DFT results

Within RPBE, W at the [1-100](11-22) STGB in hcp Ru (tilt axis [1-100], boundary plane (11-22)) (one solute atom per 0.95 nm²) (remark: only its sign in r2SCAN was checked against measurements) is found to have an effect of solute on work of separation, per solute atom, Rice-Wang (positive = cohesion-enhancing, negative = embrittling), without solute rearrangement to other surface sites of 0.53 eV.

boron at the coincidence-lattice interface of rhodium (111) with the (0001) face of β-phase Si3N4 (one solute atom per 1.56 nm², matched at 25:3 surface cells, rotated by 30°, Si3N4 strained by 2% and 2%) was studied in RPBE (remark: the same calculation in r2SCAN missed its lab check; an idealized interface, with no sites tried inside the Si3N4; includes a transfer of charge that parted faces wouldn't have), where its Rice-Wang change in work of separation per solute atom, solute on the Si3N4 fracture surface (negative if embrittling) equals 0.93 eV.